formula, space group, case, theory, remark, result
rutile TiO2, P42/mnm, "Mg on Ti's site next to a vacancy of O, charge -1, spin 1/2, about C1 symmetry, nucleus: O with 2 Ti at 1.83 to 1.97 Å and 1 Mg at 1.97 Å, 1.97 Å from the atom with the most spin", PBEsol on HSE06 geometries, "the sign means little, as η is near 1", nuclear quadrupole coupling constant of ¹⁷O -1.79 MHz
bare β-Ga2O3 (010) surface, -, "F atom (bonded to Mo; F-Mo 1.86 Å) of intact adsorbed MoF6, at a coverage of 0.73/nm²", HSE06 ΔSCF on r2SCAN+rVV10 geometries, "not checked against measurements; the surface is metastable, as it has a lower form; partly dissociated, with a bond stretched by over 18%; at best metastable, as a reacted form is lower; a bond of the surface opens; less sure, as electrons probably drifted into a level that the hole pulls down", F 1s binding energy shift relative to F bonded to Mo in gas-phase MoF6 -3.27 eV
first transition state in the aqueous cleavage of the Si-H bond of Si(GeH3)3-H (a cluster model of SiGe) by F⁻ with NH4⁺, -, "3 further explicit waters, etchant at 1 mol/L, its parts already together, associative path; at this point: Si-F forms", B3LYP-D4/C-PCM, -, Si–H distance to the leaving group 1.539 Å; magnitude of the imaginary vibrational frequency 80 1/cm; length of the forming Si–F bond 2.230 Å; angle of the bond being formed to the leaving-group bond 178 degrees
InAlP2 (P-4m2) with Be on 6.25% of the Al sites (6.8×10²⁰ cm⁻³), -, "ordered alloy, periodic array of neutral dopants, at the undoped r2SCAN lattice, no spin-orbit coupling", HSE06 on r2SCAN geometries, not checked against measurements, "hole–dopant coupling strength (RMS matrix element × cell volume, Δk = 0.55 Å⁻¹, 0.19 eV from the VBM) 25 eV Å³"
reaction chd* → cyclo[CH2CHCHCHCHCH]* + H* on Ru(0001) precovered with 1.3 PhEt per nm², -, "1.59 nm² cell, PhEt: ethylbenzene, chd: 1,3-cyclohexadiene", harmonic transition-state theory on r2SCAN+rVV10//rev-vdW-DF2, "the same calculation in rev-vdW-DF2 missed its lab check on clean surfaces' barriers; any barrier to entering the layer is left out; may be too fast, as any rise to the separated fragments isn't counted", "base-10 logarithm of the reaction probability per incident gas molecule at 300 °C, if not blocked by the layer 0.0"
c-Ge (Fd-3m) at a substitutional S doping level of 3.4×10²⁰ cm⁻³ (atomic fraction 0.781%), -, "periodically doped with neutral impurities, r2SCAN cell parameters from before doping, excluding SOC, CB edge read at the L point", r2SCAN, not checked against measurements; its carriers are neither clearly free nor bound, "E(lowest split CBM level, doped) − E_CBM(undoped) -0.612 eV; CB-edge spectral weight in the lowest split level 9 %; conduction band edge shift ΔEc on doping (second-lowest split level) -0.021 eV; spectral weight of the second-lowest CBM-derived level 74 %; dopant-induced energy shift of the third-lowest level arising from conduction-band-edge splitting 0.219 eV; weight of the third-lowest level split from the CBM 9 %"
a shorted capacitor of tetragonal (P4mm) PbZr0.5Ti0.5O3 (001) between Au(001) electrodes, -, "17 cation planes thick, ending in PbO, ordered alloy, fcc Au strained to fit the film, abrupt single-domain model, planes counted from the interface that the polarization points away from", r2SCAN+rVV10, not checked against measurements, LDOS at EF (cation plane 1) 0.0089 per eV per cation; LDOS at EF (cation plane 2) 0.0073 per eV per cation; LDOS at EF (cation plane 3) 0.00037 per eV per cation; LDOS at EF (cation plane 4) 0.00046 per eV per cation; LDOS at EF (cation plane 5) 1.2e-05 per eV per cation; LDOS at EF (cation plane 6) 3.1e-05 per eV per cation
AlN, P63mc, "ordered alloy with C on 1 of 8 Al sites, wurtzite structure, neutral Al7CN8 cell of symmetry Cm, in shear on (10-10) along [-12-10], other stresses relaxed", PBEsol, "not checked against measurements; the cell distorts with no load, and only one orientation of that was followed; earlier instabilities weren't tested", ideal shear strength (first maximum of the true stress) 11.7 GPa; engineering shear strain at peak shear stress 17.5 %; ideal shear strength change (τ_alloy − τ_host)/τ_host -30.2 %
oxygen vacancy in amorphous indium–gallium–zinc oxide (In:Ga:Zn atomic ratio 2:1:3), -, S4 (162-atom structural model), HISS + transition-state theory with r2SCAN prefactors, a learned potential made the glass; not checked against measurements; corrected for the glass's own relaxation, "log10 D0 (cm²/s), q = +2, 100–400 °C -1.2"
"Ge(110), with one H on each top Ge atom", -, "etch step (*Ge)(*GeH)2GeF + F2(g) → (*Ge)(*GeH)GeF2 + *GeHF (F2 breaking the Ge-Ge chain bond), 1.36 nm² cell", r2SCAN+rVV10, "this method missed its lab check on barriers; a lower path may exist; for an etchant aimed at that atom, though a free one may go elsewhere; no saddle was found", activation energy relative to the start of the reaction path 0.00 eV
alpha-alumina, -, "arsenic substituting for aluminum (As_Al), total magnetization (μB): 1 for q = +1, 0 for q = 0", HSE06, one charge is never the lowest (negative U), ε(0/1+) − Ev 3.44 eV; donor ionization energy (0/1+) 4.67 eV
a shorted capacitor of polar (Pca21) Hf0.5Zr0.5O2 (001) between Mo(110) electrodes, -, "8 cation planes thick, ordered alloy, bcc Mo strained to fit the film, abrupt single-domain model, polarization counted from cubic fluorite, with Ru in place of the metal of the electrode's first plane at its top interface, at the top electrode", PBEsol on r2SCAN+rVV10 geometries, the same calculation in r2SCAN+rVV10 missed its lab check; an electrode reconstructed; includes any change in the interface's bonding, electron barrier with polarization pointing away from the electrode minus that with it pointing toward the electrode -0.70 eV